Computed values

Task: estimate the r²SCAN result for an O atom (bonded to 3 In; 3.33 Å from the defect) at interstitial H (charge -1; as a hydroxyl; nearest metals Ga at 2.5 Å, In at 2.7 Å, In at 2.9 Å, In at 2.9 Å and In at 3.0 Å) in amorphous In-Ga-Zn oxide (In:Ga:Zn = 3:2:1) (remark: such values missed their lab check; a learned potential made the glass; it may ionize in a larger cell; metals trap two of the electrons, and in HSE06 such forms are almost never as stable as charge +1; includes a lasting rearrangement of the glass).
Answer: electric quadrupole coupling constant C_Q of the O-17 nucleus 5.48 MHz and asymmetry parameter η of the electric field gradient tensor 0.53

Q: What does HSE06 on r2SCAN geometries give for an O atom (bonded to 3 Ga and 1 Zn; to 3 Ga without the defect; 3.06 Å from the defect) at an O vacancy holding two H (charge 0; as two H on metals; the missing O was bonded to 2 Ga and 1 Zn; nearest metals Ga at 1.8 Å, Ga at 1.9 Å, Zn at 2.4 Å, Zn at 2.6 Å and Ga at 3.4 Å) in amorphous oxide of Ga and Zn in the atomic ratio 1:1 (remark: such values missed their lab check; a learned potential made the glass; includes a lasting rearrangement of the glass; the sign means little, as η is near 1)?
A: The electric quadrupole coupling constant C_Q of the O-17 nucleus is 2.35 MHz.

Q: What does LAK on r2SCAN geometries give for an O atom (bonded to 1 In and 2 Ga at 1.81 to 2.14 Å) in amorphous oxide of In and Ga in the atomic ratio 1:2 (sample 6, generated by quenching, no defect introduced) (remark: such values missed their lab check; a learned potential made the glass)?
A: The electric quadrupole coupling constant C_Q of the O-17 nucleus is 4.84 MHz.

Q: What does r²SCAN give for an O atom (bonded to 1 In, 1 Ga and 2 Zn; 3.53 Å from the defect) at interstitial H (charge +1; as a hydroxyl; nearest metals Zn at 2.4 Å, Zn at 2.4 Å, In at 2.5 Å, In at 2.6 Å and Ga at 2.7 Å) in amorphous 2:1:2 indium-gallium-zinc oxide (remark: such values missed their lab check; a learned potential made the glass)?
A: The electric quadrupole coupling constant C_Q of the O-17 nucleus is -1.28 MHz and the asymmetry parameter η of the electric field gradient tensor is 0.41.

Task: estimate the r²SCAN result for an O atom (bonded to 3 Ga; to 1 In and 3 Ga without the defect; 2.74 Å from the defect) at an O vacancy (charge +2; the missing O was bonded to 3 Ga; nearest metals Ga at 2.1 Å, Ga at 2.4 Å, Ga at 3.0 Å, Ga at 3.1 Å and Ga at 3.6 Å) in amorphous oxide of In and Ga in the atomic ratio 1:5 (remark: such values missed their lab check; a learned potential made the glass; includes a lasting rearrangement of the glass).
Answer: electric quadrupole coupling constant C_Q of the O-17 nucleus 5.37 MHz and asymmetry parameter η of the electric field gradient tensor 0.41

Task: estimate the LAK on r2SCAN geometries result for an O atom (bonded to 1 In and 2 Ga; 2.89 Å from the defect) at interstitial H (charge -1; as H on metal; nearest metals Ga at 1.6 Å, Zn at 1.8 Å, Ga at 2.8 Å, Ga at 2.9 Å and Ga at 3.0 Å) in amorphous 1:4:1 indium-gallium-zinc oxide (remark: such values missed their lab check; a learned potential made the glass; usually not the lowest form at this charge).
Answer: electric quadrupole coupling constant C_Q of the O-17 nucleus 5.33 MHz

Task: estimate the LAK on r2SCAN geometries result for an O atom (bonded to 3 In and 1 Zn; 3.52 Å from the defect) at interstitial H (charge +1; as a hydroxyl; nearest metals Zn at 2.3 Å, Zn at 2.5 Å, In at 2.6 Å, In at 2.9 Å and Zn at 2.9 Å) in amorphous oxide of In and Zn in the atomic ratio 1:3 (remark: such values missed their lab check; a learned potential made the glass; includes a lasting rearrangement of the glass).
Answer: electric quadrupole coupling constant C_Q of the O-17 nucleus 2.10 MHz

Q: What does r²SCAN give for an O atom (bonded to 3 In; 2.96 Å from the defect) at an O vacancy holding one H (charge +1; as H on metal; the missing O was bonded to 4 In; nearest metals In at 2.1 Å, In at 2.1 Å, In at 2.5 Å, In at 2.9 Å and Zn at 3.7 Å) in amorphous 10:1:1 indium-gallium-zinc oxide (remark: such values missed their lab check; a learned potential made the glass)?
A: The electric quadrupole coupling constant C_Q of the O-17 nucleus is 4.89 MHz and the asymmetry parameter η of the electric field gradient tensor is 0.71.